Computed values

LuCuO2 (R-3m)
functional: PBEsol
incompressibility: 135 GPa

ZrSn2S6 (No. 162)
functional: rVV10
incompressibility: 34 GPa

ZrTi3C2Se2 (No. 156)
functional: PET-OMAD-S+D3(BJ) (machine-learned potential)
incompressibility: 174 GPa

HgSnBi2 (No. 166)
functional: PBEsol
incompressibility: 55 GPa